First-principles data

compound & symmetry & method & heat of formation [eV/atom] & experiment \\
\hline
CoRhGa$_2$ & #123 & r²SCAN & -0.44 & - \\
YMg$_2$Au$_2$ & #11 & r²SCAN & -0.64 & - \\
Ni(UO2)2(AsO4)2·12H2O & P-1 & r2SCAN+U+rVV10 & -1.49 & - \\
LiAgCuCl4 & Imma & r²SCAN & -1.06 & - \\
Sc2ZrGaC & P4/mmm & r²SCAN & -0.74 & - \\
NdPmO$_2$S & #156 & r²SCAN & -3.40 & - \\
ordered Hg$_{0.5}$Zn$_{0.5}$S & #62 & r2SCAN+rVV10 & -0.53 & - \\
Ba4Sb2O & P21/m & r2SCAN+rVV10 & -1.75 & - \\
InSnSb & #8 & r2SCAN+rVV10 & 0.00 & - \\
La$_2$Ru$_2$B$_2$C & #12 & r²SCAN & -0.47 & - \\
Sr3Al2(SeO3)6 & R-3c & r²SCAN & -1.91 & - \\
LiC$_5$H$_3$O$_4$N$_2$·H$_2$O & #1 & r2SCAN+rVV10 & -0.86 & - \\
Sc6In2CN & Fm-3m & r²SCAN & -1.05 & - \\
VPd$_4$Pt & #10 & r²SCAN & -0.24 & - \\
La$_{10}$Sn$_3$As$_3$ & #189 & r²SCAN & -1.03 & - \\
Cs$_3$Sr$_2$PaTe$_6$ & #12 & r2SCAN+rVV10 & -1.54 & - \\
Ba3AgZn2 & P4/mmm & r²SCAN & -0.18 & - \\
Mn$_2$Co$_5$SnB$_2$ & #127 & r²SCAN & -0.14 & - \\
BaPd$_9$Ge$_2$ & #141 & r²SCAN & -0.47 & - \\
CsTi$_2$OSe$_2$ & #123 & r²SCAN & -1.96 & - \\
SrPdZn$_2$Si & #44 & r²SCAN & -0.49 & - \\
Co2MoGa & Fm-3m & r²SCAN & -0.08 & - \\
TiNbPd & P4/nmm & r²SCAN & -0.36 & - \\
K$_2$SrHgF$_8$ & #10 & r²SCAN & -2.49 & - \\
Y3CoAg & P-1 & r²SCAN & -0.12 & - \\
NbPd$_8$ & #139 & r²SCAN & -0.30 & - \\
LaAg$_3$Zn & #107 & r²SCAN & -0.21 & - \\
Ba$_2$ZnPaO$_6$ & #225 & r²SCAN & -2.91 & - \\
Cs2Mg2Te2Se & C2/m & r2SCAN+rVV10 & -1.33 & - \\
GeVS$_2$ & #194 & r²SCAN & -0.69 & - \\
Zr$_3$Mn$_2$Ag & #123 & r²SCAN & -0.04 & - \\
avogadrite (KBF$_4$) & #62 & r²SCAN & -3.25 & formation enthalpy -1881.5 kJ/mol, or -3.2501 eV/atom (298 K) \\